DFT results

alpha-quartz silica, N$_\text{i}$ center by DD-RSH-CAM (remark: a lower state may be missing; the carriers may be the host's own; a charge may not be stable; the host's gap may be too wide; this method missed its lab check) → E(+2/+3) - E$_{VBM}$ 1.95 eV, E$_{CBM}$ - E(+2/+3) 8.97 eV